DFT results

* ZrNi2Si(10-10) surface in P6_3/mmc, no. 194, film 3.4 angstroms in thickness: r2SCAN+rVV10 density of states within about 0.2 eV of the Fermi level 0.702 states/eV per atom
* CaIrGaAl in R3m, no. 160: LDA density of states within about 0.2 eV of the Fermi level 0.392 states/eV per atom, mean Fermi velocity 5.435 10⁵ m/s
* MoAl in P4/nmm: r2SCAN density of states within about 0.2 eV of the Fermi level 0.436 states/eV per atom, mean Fermi velocity 4.616 10⁵ m/s
* HfTiNbN3(11-20) surface in P3m1, no. 156, film 9.3 angstroms in thickness: PBEsol density of states within about 0.2 eV of the Fermi level 0.477 states/eV per atom
* FeCoSi(10-10) surface in P-62m, no. 189, film 15.2 angstroms in thickness: HISS density of states within about 0.2 eV of the Fermi level 0.128 states/eV per atom, spin polarisation near the Fermi level 92.44 %, largest spin moment on one atom 3.096 μB
* TaNb5Ru6 in Immm, (010) surface, 10.3 Å film: r2SCAN+SOC density of states within about 0.2 eV of the Fermi level 0.647 states/eV per atom
* Sc3Zn4Al2 in C2/m, no. 12: BEEF-vdW density of states within about 0.2 eV of the Fermi level 0.690 states/eV per atom
* IrCuZnGa in I-4m2, (100) surface, 3.8 Å film: HSE12 density of states within about 0.2 eV of the Fermi level 0.254 states/eV per atom
* Ta2NbGe2(100) surface in P4/mbm, no. 127, film 10.2 angstroms in thickness: PBEsol density of states within about 0.2 eV of the Fermi level 0.598 states/eV per atom
* RuIr3(10-10) surface in R-3m, no. 166, film 7.8 angstroms in thickness: r2SCAN density of states within about 0.2 eV of the Fermi level 1.188 states/eV per atom
* PtSnNb2S8 in Pm, sheet, 1 layer: HSE06 density of states within about 0.2 eV of the Fermi level 0.258 states/eV per atom
* TiNb2Ga2 in P4/mbm, no. 127: mBEEF density of states within about 0.2 eV of the Fermi level 0.809 states/eV per atom
* Zr3SnN in Cmcm, no. 63: HSE06 density of states within about 0.2 eV of the Fermi level 0.341 states/eV per atom
* TiMnFePt in F-43m, no. 216: PBEsol+SOC density of states within about 0.2 eV of the Fermi level 0.469 states/eV per atom, largest spin moment on one atom 3.268 μB, largest orbital moment on one atom, in size 0.048 μB
* ordered Mg1.5Zn1.5Ga(010) surface in Cmcm, no. 63, film 10.2 angstroms in thickness: PBEsol density of states within about 0.2 eV of the Fermi level 0.339 states/eV per atom
* ScMoO2 in R-3m, no. 166: vdW-DF-cx density of states within about 0.2 eV of the Fermi level 0.482 states/eV per atom, mean Fermi velocity 4.754 10⁵ m/s